First-principles data

At the RPBE level, Mn at the Σ13 symmetric tilt grain boundary of fcc Cu with boundary plane (510) and tilt axis [001] (area per solute atom of 0.98 nm²) (remark: the same calculation in r2SCAN missed its lab check) shows a segregation energy at the most stable site, relative to a substitutional site in bulk Cu (negative = favorable segregation) of -0.39 eV.
According to HSE06, a Ni-for-Hf substitution in m-hafnium dioxide (remark: this method missed its lab check on levels) has a full width at half maximum of the emission band at 300 K for electron capture at charge -1 of 0.74 eV.
At the PBE0-D3(BJ)/SMD//B3LYP-D4 level, the Si-N cleavage reaction in the SiN_x wet etch by aqueous H3PO4 (model cluster SiF3-NHSiH3) (1 M etchant, 3 more waters treated explicitly, associative channel) (remark: this method missed its lab check) shows a free energy of adduct intermediate IM3 with respect to the isolated reactants at 25 °C of -30.2 kJ mol⁻¹, a Gibbs energy of the fourth transition state relative to the separated reactants (Si-N breaks and 3 H transfers, 25 °C) of 11.8 kJ/mol and a relative free energy of the product complex (PC) at 25 °C, with the sum of the isolated reactants set to zero of -43.9 kJ mol⁻¹.
At the harmonic transition-state theory on r2SCAN+rVV10//rev-vdW-DF2 level, *PF2O → *PFO + *F over Mo(110) (remark: the same calculation in rev-vdW-DF2 missed its lab check on barriers) shows a log10 k_fwd (s⁻¹) at 200 °C of 7.8, a log10 k_fwd (s⁻¹) at 300 °C of 8.8, a log10 k_fwd (s⁻¹) at 400 °C of 9.4 and a log10 kb (s⁻¹ per site, unit coverages) at 300 °C of 2.1.
At the LAK on r2SCAN geometries level, an O atom (bonded to 4 Ga; 2.53 Å from the defect) at interstitial H (charge -1; as H on metal; nearest metals Ga at 1.6 Å, Ga at 1.7 Å, Ga at 2.9 Å, Ga at 3.1 Å and Ga at 3.2 Å) in amorphous multicomponent oxide with In, Ga and Zn cations in a mole ratio of 1:4:1 (remark: such values missed their lab check; a learned potential made the glass; usually not the lowest form at this charge) shows a C_Q (e²qQ/h) of ¹⁷O of 3.59 MHz.
According to r2SCAN, wurtzite AlN co-doped with Li (16.7% of cation sites) and P (16.7% of cation sites) (zero pressure, one Al32Li8P8N48 SQS, single-domain state) (remark: the same calculation in r2SCAN+rVV10 missed its lab check) has a piezoelectric coefficient d33 of 7.2 pm/V, a piezoelectric coefficient d31 of -2.2 pm/V, a piezoelectric coefficient d15 of -1.7 pm/V and an effective thin-film piezoelectric constant d33,f, clamped in plane, along c of 5.79 pm/V.
According to r2SCAN, an O atom (bonded to 2 In and 1 Ga; 3.28 Å from the defect) at an O vacancy holding one H (charge -1; as H on metal; the missing O was bonded to 1 In and 2 Ga; nearest metals Ga at 1.6 Å, In at 2.3 Å, Ga at 2.6 Å, Zn at 3.5 Å and Ga at 3.5 Å) in reduced-density amorphous InGaZnO4 (ρ = 5.53 g cm⁻³) (remark: not checked against measurements; a learned potential made the glass; metals trap two of the electrons, and in HSE06 such forms are almost never as stable as charge +1; includes a lasting rearrangement of the glass; without the cell's charged background, about 0.2 eV higher per unit of positive charge; with the core hole its sign may differ) has an initial-state O 1s core-level binding energy shift relative to the O average in the defect-free film of -0.04 eV and an O 1s BE shift (initial state only, same atom, defective minus pristine) of -0.09 eV.
At the optB88-vdW//r2SCAN+rVV10 level, the reaction NH2* + Si(nBu)(OH)3 → C4H11O3Si* + NH3 (Si(nBu)(OH)3 = butyltrihydroxysilane) on amorphous Si3N4 with surface densities of 4.3 NH2 and 4.3 NH per nm² (simulation cell cross-section 1.16 nm²) (remark: r2SCAN+rVV10 missed its lab check on barriers; its edge-sharing tetrahedra may be unusually reactive; one patch of a glass that a learned potential made; the slab has a lower form) shows an energy barrier with respect to the adsorbed state of 1.07 eV and an ETS − E(separated reactants) of -0.47 eV.
According to B2GP-PLYP-D3(BJ)//ωB97X-D3(BJ), gaseous ZnI (name: zinc monoiodide) (remark: not checked against measurements) has a vertical ionization energy of 8.31 eV, an AIE of 8.28 eV and an adiabatic electron affinity of 2.27 eV.
At the r2SCAN+rVV10 level, Pt_6 cluster on graphene (most stable horizontal arrangement) (remark: the flat form isn't level) shows a shortest Pt-Pt distance in the cluster of 2.49 Å, a d_min to surface C of 2.39 Å, a Q_Bader of the cluster of 0.05 e, a sum of the Hirshfeld spin moments of the cluster atoms of 5.7 Bohr magnetons and a metal–support adhesion energy of the whole cluster, with the free cluster held in its adsorbed shape (positive if bound) of 1.52 eV.
According to HSE06 on r2SCAN geometries, an O atom (bonded to 1 In, 2 Ga and 1 Zn at 1.83 to 2.30 Å) in amorphous multicomponent oxide with In, Ga and Zn cations in a mole ratio of 1:2:1 (quenched, defect-free, sample ID 1) (remark: such values missed their lab check; a learned potential made the glass) has a C_Q (e²qQ/h) of ¹⁷O of 2.39 MHz.
At the LDA level, a 4-layer MoSe2 slab with the stacking sequence AbA BcB CbC BaB (stacking sequence read from the bottom up, capital letters denote anions) (remark: not checked against measurements) shows a lattice constant (fixed at the monolayer value) of 3.244 Å, a change in electrostatic potential from the bottom vacuum to the top vacuum of -138.6 mV and a 2D electric polarization along the upward surface normal of -1.227 pC/m.
At the r2SCAN on r2SCAN+rVV10 geometries level, C_N substitutional defect at the 180° DW on (21-30) in wz-AlN (IDB* with kinks 2.5 u.c. apart, migration step = shift of the existing kinks, q = -1, A_wall = 123 Å² per defect) (remark: not checked against measurements; uncorrected for its images' field, which can attract the wall) shows a barrier to the wall stepping through the defect in the more favourable direction of 1.104 eV, an activation energy of the single wall step that crosses the defect, taken in the harder direction of 1.105 eV, an overall migration barrier of the domain wall past the defect in the easier direction of 1.538 eV and an overall energy barrier for the domain wall to pass the defect, harder direction of 1.553 eV.
At the r2SCAN on r2SCAN+rVV10 geometries level, a surface Si atom (bonded to 3 C, and to O of the adsorbate; level with the adsorbate-free surface's top heavy atom) beside reacted atomic O (turned into OH (with H from the slab, on Si)) on (0001)-oriented 4H-SiC with all top-layer Si atoms capped 1:1 by H (at a coverage of 1.02/nm²) (remark: other products may be lower) shows a ground-state Bader charge of Si of 2.89 e and a Si Bader charge (core-hole state, incl. hole charge) of 2.13 e.
According to RPBE//r2SCAN+rVV10, the reaction AlHMe2 → AlMe2* + H* (dissociative adsorption) on pristine Ir(111) surface (periodic surface cell, 1.02 nm²) (remark: r2SCAN+rVV10 missed its lab check on barriers; a higher saddle may lie on the way; other bonds change too; the saddle covers only a later part of the step; the saddle may be that of another motion) has a reverse activation barrier Ea(rev) of 0.20 eV.
At the scalar-relativistic r2SCAN level, an isolated neutral As–Zr atom pair (lowest state identified, spin-unrestricted SCF) shows a S² expectation value at an internuclear distance of 0.7 Å of 0.75, a S² expectation value at an internuclear distance of 0.8 Å of 0.75, a S² expectation value at an internuclear distance of 0.9 Å of 0.75, a S² expectation value at an internuclear distance of 1 Å of 0.75, a S² expectation value at an internuclear distance of 1.1 Å of 3.76 and a S² expectation value at an internuclear distance of 1.2 Å of 3.76.
According to ωB97M-V//PBE0-D3(BJ), gaseous PbBr2 has a spin multiplicity 2S+1 of the electronic ground state of 1.
According to RPBE, atomic Si adsorbed on the Ca/Si-terminated (001) facet of CaSi (structure type CrB) (ideal bulk-truncated surface) (remark: the same calculation in r2SCAN missed its lab check on pure metals' adatoms; a lower path may exist; this ideal face wouldn't be stable in equilibrium) has a migration barrier across [100] of 1.54 eV.
At the optB88-vdW//rev-vdW-DF2 level, Ni(CO)2 adsorbed on (110)-oriented, Al/Ni-terminated NiAl after prior adsorption of 5.3 Al(CH3) per nm² (cell cross-section 0.94 nm^2) (remark: the same calculation in rev-vdW-DF2 missed its lab check on clean surfaces) shows a formation energy (reference phases: Ni(s), CH4(g), H2O(g), H2(g)) of 2.32 eV and a change in adsorption energy relative to the clean surface (positive = weaker binding) of -0.54 eV.
According to ωB97X-D3(BJ), the gas-phase reaction Ru(tmm)(CO)2 + C6H5OH → RuH(OC6H5)(tmm)(CO)2 (second reactant: a molecular model of a phenolic hydroxyl; surface modeled: an oxidised carbon mask, or a resist; tmm: trimethylenemethane) has a Hirshfeld charge of Ru in the first reactant of 0.34 e, a d(H–O) of the reacting bond in the second reactant of 0.96 Å and a Mayer bond order of the reacting H-O bond in the second reactant of 0.96.
At the RPBE//r2SCAN+rVV10 level, the reaction Si3H8(g) → Si2H5* + SiH3* (dissociative adsorption) at the two atoms of one dimer (bare Ge and bare Ge) on otherwise H-passivated Ge(001)-2×1 surface (periodic surface cell, 2.56 nm²) (remark: r2SCAN+rVV10 missed its lab check on barriers; one fragment hasn't reached its own site) shows an activation energy with respect to the adsorbed reactant of 0.82 eV, a saddle-point energy relative to the separated reactants of 0.99 eV and an overall activation energy, largest rise from any state to a later one of 0.99 eV.
According to transition-state theory on r2SCAN+rVV10, MoCl5 adsorbed on a full inhibitor layer of pyridine (bound by pyridine → C5H4N* + ½ H2; 4.5 per nm²) on bare (100) face of TiN (surface cell area 1.78 nm², p = 10 Pa) (remark: not checked against measurements; each molecule is taken to wait as the bound ion; its electronic state is in doubt; the adsorbed precursor is ionized, so this holds only at about one per cell; with estimated vibrations) has a lg θeq for molecular adsorption at 400 °C, with no reactions considered of 0.0.
At the DLPNO-CCSD(T)/CBS//B3LYP-D4 plus ωB97M-V/SMD solvation level, the formation of CH3COOH and Si(GeH3)(SiH3)2(OSiH2OH) from CH3C(O)OOH and Si(GeH3)(SiH3)2(SiH2OH) in aqueous solution (non-ionized species at 1 mol·L⁻¹ in pure water, solvent not modeled explicitly) (remark: checked against only a few measurements) shows a ΔG_rxn at 25 °C of -507.3 kJ mol⁻¹.
According to r2SCAN+rVV10, wurtzite-type ZnO containing In at 4.17% of cation sites and charge-balancing cation vacancies at 2.08% of cation sites (stress-free, single Zn45In2O48 special quasirandom structure, collective polarization reversal through the hexagonal-BN-like intermediate) (remark: this method missed its lab check; real films switch at far lower fields) has a homogeneous-switching coercive field from the path's steepest slope, forward of 14.1 MV/cm and an ideal coercive field from the steepest point of the switching energy profile, backward of 14.5 MV/cm.
At the PBEsol on rescaled r2SCAN geometries level, F bound to the N vacancy in Ti2N (dititanium nitride) (space group P42/mnm, No. 136) (nearest neighbors of F: 6 Ti) (remark: not checked against measurements) shows a binding energy of interstitial fluorine to the vacancy excluding ZPE (positive for attraction) of 0.95 eV and an energy released when the vacancy captures an interstitial F atom (positive if exothermic, with r²SCAN zero-point correction) of 0.94 eV.
According to r2SCAN with semicore states, an O atom (bonded to 2 In, 1 Ga and 1 Zn at 1.98 to 2.27 Å) in amorphous In-Ga-Zn oxide (In:Ga:Zn = 2:3:1) (defect-free, quenched sample 2) (remark: such values missed their lab check; a learned potential made the glass) has a C_Q (e²qQ/h) of ¹⁷O of 2.12 MHz.
According to HSE06 ΔSCF, an In atom (bonded to 5 O at 2.03 to 2.27 Å; 4.1 Å into the amorphous InGaZnO4 from the interface) in a stack of amorphous SiO2 on amorphous InGaZnO4 (remark: atoms' shifts narrowly missed their lab check; one small model of the interface) has an In 3d core-level shift with respect to the mean binding energy in the a-InGaZnO4 interior of 0.14 eV.
According to r2SCAN, Ge on Si's site next to interstitial O in α-quartz SiO2 (space group P3221) (charge 0, C1 symmetry, local vibrational mode: the only one, an asymmetric O-O-Si stretch, in a phonon gap) has a KE(defect O)/KE(mode) of 0.50, a fraction of the mode's kinetic energy on one O atom 1.48 Å from the defect O atom of 0.34, a fractional contribution to the mode kinetic energy from a Si neighbour 1.65 Å away from the O of the defect of 0.10 and an inclination to the c axis of the motion of the oxygen atom in the defect of 27 °.
According to HSE06 on r2SCAN+rVV10 geometries, a stack of MoSe2, MoSe2 and WSe2 (bottom to top) in AbA CaC AcA stacking (sites lettered from the bottom, anions in capitals, strained to a common lattice) (remark: not checked against measurements) has a computed energy gap of 1.6 eV.
According to HSE06 (relaxed in HSE06), an intact O2 molecule in the interstitial space of amorphous In–Ga–Zn oxide (In/Ga/Zn = 3/1/1) (at a void-edge site hosting molecular O2 (S = 1) at q = 0, neither O coordinated to a metal, EF = EC, O2 gas reference) (remark: a learned potential made the glass; not checked against measurements, and a related check on crystals missed; without dispersion; one site in one model) has a defect formation energy E^f[X^q] for q = 0 of 1.21 eV.
According to scalar-relativistic CCSD(T), an isolated neutral Mg–Rh atom pair (vs. Ecm, classical scattering on the repulsive part of V(r), lowest state found) (remark: not checked against measurements) has a MTCS at 100 eV of 3.51 Å², a MTCS at 300 eV of 2.10 Å², a MTCS at 1000 eV of 1.04 Å² and a MTCS at 3000 eV of 0.495 Å².
According to ωB97M-V/SMD//B3LYP-D4 with 12 explicit outer waters, [SbCl5]2− in water (square pyramidal, singlet) has a Σq_IAO(outer H2O) of -0.39 e.